Compound & Case & Method & Remark & Result \\
\hline
α-cristobalite SiO$_{2}$(101) surface with 4.9 single silanol groups per nm² & Hf atom (in C2H8AlHfO3; bonded to 3 O, and to 2 O of the surface) of the adsorbed product of the step Hf-O-H* + AlMe3 → Hf-O-AlMe2* + CH4 (earlier: HfCl4 binds at O-H and loses Cl as HCl, then H2O replaces the grafted group's Cl with OH, releasing HCl (three times)), areal coverage of 0.61 per square nanometer & r2SCAN ΔSCF on r2SCAN+rVV10 geometries & not checked against measurements; the product may have lower forms; less sure for a transition metal in a compound & core-level Hf 4f7/2 binding-energy shift (relative to Hf bonded to 4 Cl in gaseous HfCl4) -1.34 eV; initial-state part of the Hf 4f7/2 shift (relative to Hf bonded to 4 Cl in gaseous HfCl4) -1.05 eV; final-state (screening) part of the Hf 4f7/2 shift (relative to Hf bonded to 4 Cl in gaseous HfCl4) -0.29 eV \\
a-HfO$_{2}$ functionalized with OH at 6.7 groups/nm² & surface Hf atom (bonded to 6 O, and to I of the adsorbate; 3.1 Å below the adsorbate-free surface's top heavy atom) beside intact adsorbed HfI4, areal coverage of 0.84 per square nanometer & PBEsol ΔSCF on r2SCAN+rVV10 geometries & its lab check passed, but had no case like this; one small patch, and a learned potential made the glass; less sure for a transition metal in a compound & core-level Hf 4f7/2 binding-energy shift (relative to the substrate's own line) 0.34 eV \\
p(2×1)-O/Mo(110) (0.5 ML, threefold hollow) & Hf atom (bonded to 4 O, and to 2 O of the surface) of intact adsorbed Hf(OMe)4, areal coverage of 0.89 per square nanometer & PBEsol ΔSCF on r2SCAN+rVV10 geometries & not checked against measurements; less sure for a transition metal in a compound & core-level Hf 4f7/2 binding-energy shift (relative to Hf bonded to 4 O in gaseous Hf(OMe)4, after adding the adsorbate-free surface's work function) -0.13 eV \\
bare Si(100) p(2×2) surface with tilted dimers & Hf atom (bonded to 4 I, and to 2 Si of the surface) of intact adsorbed HfI4, areal coverage of 0.85 per square nanometer & HSE06 ΔSCF on r2SCAN+rVV10 geometries & not checked against measurements; less sure, as electrons probably drifted into a level that the hole pulls down; less sure for a transition metal in a compound & core-level Hf 4f7/2 binding-energy shift (relative to Hf bonded to 4 I in gaseous HfI4) -2.40 eV \\
β-Si$_{3}$N$_{4}$(10$\bar{1}$0) slab terminated by 4.5 NH$_{2}$ and 4.5 NH per square nanometer of surface & Hf atom (in Cl3Hf; bonded to 3 Cl, and to 2 N of the surface) of the adsorbed product of the step N-H* + HfCl4 → N-HfCl3* + HCl, areal coverage of 0.76 per square nanometer & HSE06 ΔSCF on r2SCAN+rVV10 geometries & not checked against measurements; the product may have lower forms; less sure, as electrons probably drifted into a level that the hole pulls down; less sure for a transition metal in a compound & core-level Hf 4f7/2 binding-energy shift (relative to Hf bonded to 4 Cl in gaseous HfCl4) -3.10 eV \\
amorphous Al$_{2}$O$_{3}$ with 7.2 F atoms/nm² & Hf atom (bonded to 4 Cl, and to F and O of the surface) of intact adsorbed HfCl4, areal coverage of 0.90 per square nanometer & HSE06 ΔSCF on r2SCAN+rVV10 geometries & not checked against measurements; one small patch, and a learned potential made the glass; the surface is metastable, as it has a lower form; at best metastable, as a reacted form is lower; less sure for a transition metal in a compound & core-level Hf 4f7/2 binding-energy shift (relative to Hf bonded to 4 Cl in gaseous HfCl4) -0.94 eV \\